First-principles data

gaseous B(NH2)(NMe2)2 by PBE0-D3(BJ) -> minimum B-N distance from the central atom to a ligand 1.427 Å, d_max(B-N), center to ligand 1.435 Å, q_IAO of the central B 0.39 e, Bader charge of the central B atom 2.25 e
C substituting for Te in free-standing monolayer GaTe by hybrid DFT (HSE06) (remark: such values missed their lab check) -> acceptor ionization energy (−/0) 1.08 eV, transition level ε(−/0) measured down from the CBM 1.09 eV, ε(0/-1) vs. vacuum -4.65 eV, transition level ε(2−/−) measured from the VBM 2.67 eV, transition level ε(2−/−) measured down from the CBM -0.49 eV, ε(-1/-2) vs. vacuum -3.06 eV
Ba-doped rock-salt MgO (4 Ba replacing Mg in 16 formula units), single SQS cell clamped at its stress-free shape and volume, P1 space group, pseudocubic setting with a ≤ b ≤ c, one domain, T = 0 K by r2SCAN+rVV10 with PBEsol's Born charges and ε∞ (remark: not checked against measurements; the rock-salt cell is probably only metastable; the rock-salt cell is partly reconstructed; r2SCAN+rVV10 misses the rise in permittivity seen in real (Be,Mg)O films) -> relative permittivity εr in the a direction from the D–E chord between ±1 MV/cm 17.3, induced dipole moment per unit volume along a at 1 MV/cm (stiffer bias polarity) 1.40 μC cm⁻², a-axis stored energy density U at 1 MV/cm for the stiffer polarity 0.70 J/cm³, induced polarization P_ind (1 MV/cm, E ∥ a, softer sense) 1.48 μC cm⁻², energy stored per unit volume at 1 MV/cm along a, in the more easily polarised sense 0.75 J/cm³
wurtzite gallium mononitride (P63mc), N interstitial (N_i), net charge -1 e by DFT (r2SCAN) -> Bader charge of one N atom 0.0 Å from the defect center -1.14 e, Bader charge of one N atom 1.4 Å from the defect center -1.12 e, mean QTAIM charge q(Ga) of 2 atoms 1.8 Å from the centre of the defect 1.62 e, Bader charge of one Ga atom 2.3 Å from the defect center 1.66 e, Bader charge of one Ga atom 2.6 Å from the defect center 1.62 e, mean QTAIM charge q(N) of 2 atoms 2.7 Å from the centre of the defect -1.62 e
bare Cu(111), tricarbonyl(trimethylenemethane)ruthenium adsorbed on a full inhibitor layer of CF3COOH (bound by CF3COOH → C2O2F3* + ½ H2; 6.1 per nm²), less one molecule per cell,, 1.48 nm² cell by transition-state theory on optB88-vdW//r2SCAN+rVV10 (remark: not checked against measurements; with estimated vibrations) -> Ea(molecular desorption, 250 °C) in the Arrhenius rate law 0.74 eV, common logarithm of k_des in s⁻¹ for the molecularly adsorbed species leaving intact at 150 °C 8.7, common logarithm of k_des in s⁻¹ for the molecularly adsorbed species leaving intact at 250 °C 10.4, common logarithm of k_des in s⁻¹ for the molecularly adsorbed species leaving intact at 350 °C 11.6
Sc2RuIn (P4/mmm) by TASK (remark: not checked against measurements) -> AFS (sum of spin-up and spin-down) 16.6 Å⁻², average carrier speed at the Fermi level 7.62 ×10⁵ m/s, density of states at the Fermi level 0.276 states/(eV atom)
gas-phase dissociation PH2Et → PHEt + H by CCSD(T)//ωB97X-D3(BJ) (remark: not checked against measurements) -> energy required to break the bond at T = 0 K 3.45 eV
m-Hf0.5Zr0.5O2 (111) slab in vacuum (P21/c, 8 cation layers), hafnium and zirconium occupying alternate planes, 4 H2O added to each face of the 49 Å² cell by r2SCAN on r2SCAN+rVV10 geometries (remark: not checked against measurements) -> excess energy over the bulk monoclinic (P21/c) polymorph and free H2O molecules at 0 K -37.1 meV per cation
the reaction Ru(PhEt)(chd)* → Ru(PhEt)* + chd* on Ru(10-15), PhEt: ethylbenzene, chd: 1,3-cyclohexadiene by harmonic transition-state theory on r2SCAN+rVV10//rev-vdW-DF2 (remark: the same calculation in rev-vdW-DF2 missed its lab check on barriers; a bond is so stretched that an adsorbate may be little more than its pieces) -> log10(k1/s⁻¹), forward step, T = 200 °C 8.0, log10(k1/s⁻¹), forward step, T = 300 °C 8.9, log10(k1/s⁻¹), forward step, T = 400 °C 9.6
shorted metal-ferroelectric-metal structure of Pca2_1 Hf0.5Zr0.5O2(001) with Ti-terminated TiN(111) as top and bottom electrodes, 4 cation planes thick, ordered alloy, rock-salt TiN strained to fit the film, abrupt single-domain model, polarization counted from cubic fluorite, polarity named as it started by r2SCAN+rVV10 (remark: not checked against measurements) -> bulk value of the average out-of-plane cation–anion polar shift 0.29 Å
amorphous Al2O3 slab carrying 7.2 F atoms per nm² of surface, etch step *AlF2 + HCl(g) → *AlF2-Cl + H (on 1 O) (HCl splitting its H-Cl bond), initial bond lengths of the site's one Al: Al–F 1.65 and 1.72 Å, Al–O 1.79 and 1.82 Å, 1.11 nm² surface cell by transition-state theory on HSE06-D3(BJ)//r2SCAN+rVV10 (remark: not checked against measurements; one patch of a glass that a learned potential made; one site of one small amorphous model; the surface is metastable, as it has a lower form) -> log10 of the reaction rate per free site in s⁻¹ from the gas phase at 1 Torr and 250 °C 0.1, log10 of the reaction rate per free site in s⁻¹ from the gas phase at 1 Torr and 600 °C 1.1, log₁₀[k(25 °C)/s⁻¹] for reaction from the adsorbed complex -2.3, log₁₀[k(250 °C)/s⁻¹] for reaction from the adsorbed complex 4.0, log₁₀[k(600 °C)/s⁻¹] for reaction from the adsorbed complex 7.4
gas-phase dissociative ionization e⁻ + tBuOH → tBu⁺ + OH + 2 e⁻, parent molecule: tert-butanol by CCSD(T)//ωB97X-D3(BJ) -> thermochemical onset at 0 K 10.88 eV
elemental magnesium (I4/mmm) by RPBE (remark: not checked against measurements; the lattice has imaginary phonons at 295 K in one or more functionals) -> AFS (sum of spin-up and spin-down) 35.5 Å⁻², average carrier speed at the Fermi level 12.4 ×10⁵ m/s, density of states at the Fermi level 0.435 states/(eV atom)
zinc-blende gallium monoarsenide, vacancy–N complex (Vac_Ga–N_As), charge -2, spin 1/2, about C1 symmetry, nucleus: As with 3 Ga at 2.43 to 2.47 Å, 3.52 Å from the atom with the most spin by hybrid DFT (HSE06) -> ⁷⁵As NQCC 42.7 MHz, asymmetry parameter of the electric-field-gradient (EFG) tensor 0.45, spin-up minus spin-down electron count in the atom's Voronoi cell 0.232 electrons, s-projected spin magnetization within the atom's PAW sphere 0.019 electrons, atomic p spin population ρp (PAW sphere) 0.116 electrons
amorphous In-Ga mixed oxide with a molar In-to-Ga ratio of 1:1, O atom (bonded to 1 In and 2 Ga; 2.71 Å from the defect) at an O vacancy (charge +2; the missing O was bonded to 2 In and 1 Ga; nearest metals In at 2.1 Å, Ga at 2.5 Å, In at 2.6 Å, In at 3.2 Å and In at 3.3 Å) by LAK on r2SCAN geometries (remark: such values missed their lab check; a learned potential made the glass; includes a lasting rearrangement of the glass) -> ¹⁷O quadrupolar coupling constant C_Q 4.66 MHz
an isolated pair of neutral Y and Cd atoms, lowest electronic state found, spin-unrestricted by scalar-relativistic MP2 (remark: unlike r2SCAN's) -> net number of unpaired spins at a separation of 0.8 Å 1, net number of unpaired spins at a separation of 0.9 Å 1, net number of unpaired spins at a separation of 1 Å 1, net number of unpaired spins at a separation of 2.6 Å 1
N on O's site in a stack of amorphous Al2O3 between W(110) electrodes with 6.2 more O per nm², 8.8 Å from the electrode's outer plane at interface 1, in the amorphous Al2O3, at a site bonded to 3 Al, 8.8×10¹³ per cm² by hybrid DFT (HSE06) (remark: one site in one model; includes another atom's leaving its site; includes a wider rearrangement of the stack; a lone defect's would differ; not checked against measurements) -> defect formation energy for electrons exchanged with the electrode Fermi level, with respect to N2 and O2 molecules 3.39 eV
a-InGaZnO (In:Ga:Zn = 2:1:1), Ga atom (bonded to 4 O; 3.23 Å from the defect) at interstitial H (charge -1; as a hydroxyl; nearest metals Zn at 2.4 Å, Zn at 2.5 Å, In at 2.6 Å, In at 2.8 Å and In at 3.0 Å) by HSE06 on r2SCAN geometries (remark: such values missed their lab check; a learned potential made the glass; metals trap two of the electrons, and in HSE06 such forms are almost never as stable as charge +1) -> C_Q (e²qQ/h) of ⁷¹Ga 19.1 MHz
B1 magnesium monoxide, K-for-Mg substitution (K_Mg), charge state -1, free-carrier scattering neglected by HSE06 (partly with r2SCAN force constants) + T-matrix and Boltzmann transport (remark: the same calculation in r2SCAN missed its lab check on dopants that give free carriers; the defect's scattering is probably a little low) -> lattice thermal conductivity (LTC) with 1 × 10^17 defects/cm^3 at T = 300 K 54.8 W/m·K, 300 K lattice thermal conductivity at a defect density of 1E18 cm-3 54.7 W/m·K, lattice thermal conductivity at 300 K for a defect concentration of 1 × 10¹⁹ cm⁻³ 53.0 W/m·K, lattice thermal conductivity κL (300 K, 1e20 defects/cm³) 43.6 W/m·K, 300 K lattice thermal conductivity at a defect density of 1E21 cm-3 24.5 W/m·K
polar orthorhombic Hf0.5Zr0.5O2 (space group 29) with cation-site Ba at 3.12% and compensating O vacancies on 1.56% of the O sublattice, zero stress, single Zr16Hf15BaO63 SQS, single domain, axis 1 ∥ long axis, axis 3 ∥ P (fluorite reference) by DFT (LDA) (remark: not checked against measurements) -> elastic constant C11 393 GPa, elastic constant C22 366 GPa, elastic constant C33 363 GPa, elastic constant C23 123 GPa, elastic constant C13 125 GPa, elastic constant C12 155 GPa
amorphous SiO2 (OH/Si = 1/6, modeled as Si36O75H6), one H2O molecule, most stable site in a single supercell, center 2.35 Å from the nearest unperturbed host atom, shortest guest–host distance d(O–H) = 1.59 Å, static by r2SCAN+rVV10 (remark: the glass is a bond-switching model) -> 7th highest harmonic eigenfrequency of the guest with the glass immobilised 260 cm-1, 8th highest harmonic eigenfrequency of the guest with the glass immobilised 170 cm-1, 9th highest harmonic eigenfrequency of the guest with the glass immobilised 80 cm-1
molybdenum (Im-3m), Ir_Mo at the (112) CTB by PBEsol on r2SCAN geometries (remark: not checked against measurements) -> segregation energy at the site closest to the fault plane (negative = bound) -0.557 eV, segregation energy at the lowest-energy site near the fault (negative = bound) -0.579 eV
cleavage of oxygen from surface-bound CH3O, with CH3 and O both staying adsorbed, on NbSi2(10-12) terminated by silicon by harmonic transition-state theory on rev-vdW-DF2 (remark: this method missed its lab check on barriers; a structure isn't fully relaxed; the surface itself rearranges) -> log10(k1/s⁻¹), forward step, T = 200 °C -0.2, log10(k1/s⁻¹), forward step, T = 300 °C 2.3, log10(k1/s⁻¹), forward step, T = 400 °C 4.0
rutile TiO2 (P42/mnm), Cu on Ti's site, charge 0, spin 3/2, about C1 symmetry, nucleus: O with 2 Ti at 1.87 to 1.98 Å and 1 Cu at 1.97 Å, 1.97 Å from the atom with the most spin, mean of 2 alike by r2SCAN on HSE06 geometries (remark: a lower, rearranged state exists) -> ¹⁷O quadrupolar coupling constant CQ -4.06 MHz, spin-up minus spin-down electron count in the atom's Voronoi cell 0.135 electrons
underdense amorphous InGaZnO4 of density 4.75 g/cm³, O atom (bonded to 1 In, 1 Ga and 1 Zn at 1.82 to 2.11 Å), no defects, quench #2 by LAK on r2SCAN geometries (remark: such values missed their lab check; a learned potential made the glass) -> ¹⁷O quadrupolar coupling constant C_Q 5.11 MHz
polar o-ZrO2 with 6.25% of the cations replaced by Sn, zero stress, single Zr30Sn2O64 SQS, single domain, axis 1 ∥ long axis, axis 3 ∥ P (fluorite reference) by r2SCAN+rVV10 (remark: not checked against measurements) -> piezoelectric constant e33 -2.04 C/m2, piezoelectric constant e31 -2.41 C/m2, piezoelectric constant e32 -2.15 C/m2, piezoelectric constant e15 -0.36 C/m2, piezoelectric constant e24 0.62 C/m2
cyclo[CH(SiCl2)CHCHCHCH](a) → Cp(a) + SiCl2(a) step on a CoSi(100) slab with mixed Co–Si termination by rev-vdW-DF2 (remark: not checked against measurements) -> ΔE of reaction with adsorbates at infinite separation 0.27 eV
O-deficient site (V_O) with added H close to the a-Al2O3/a-InGaZn4O7 interface, within non-crystalline InGaZn4O7, 6.4 Å from interface no. 1 by hybrid DFT (HSE06) (remark: one site in one model; the passivant doesn't stay bonded at the defect) -> net spin magnetic moment in charge state +3 0.00 μ_B, closest-neighbor bond length of the H atom, to O, charge state +3 0.969 Å, IAO charge of the H atom, charge state +3 0.38 e
gas-phase dissociation AlMe(CF3)⁺ (rearranged) → AlMe + CF3⁺ by ωB97M-V//ωB97X-D3(BJ) (remark: not checked against measurements) -> ΔE_diss(0 K) 5.00 eV
1L-MoSe2/1L-WSe2/1L-MoSe2 (AbA BaB AbA), stacking sequence read from the bottom up, capital letters denote anions, lattice-matched by strain by DFT (LDA) (remark: not checked against measurements) -> in-plane lattice constant 3.247 Å, potential step ΔV (upper minus lower vacuum) 0.0 mV, vertical electric polarisation P_2D (upwards taken as positive) 0.000 pC/m
CH3NHCH adsorbate on W(110) by rev-vdW-DF2 (remark: this method missed its lab check) -> formation energy relative to CH4(g), NH3(g) and H2(g) 0.77 eV
wurtzite AlN with 16.7% Y on the cation sublattice, (0001) film, -1% biaxial strain, Al40Y8N48 SQS cell, homogeneous polarization switching via the h-BN-like structure by r2SCAN+rVV10 (remark: this method missed its lab check; real films switch at far lower fields) -> forward-switching intrinsic Ec, from the steepest gradient of the energy–polarization path 38.6 MV/cm, intrinsic coercive field for backward switching, from the steepest slope of the energy path 37.9 MV/cm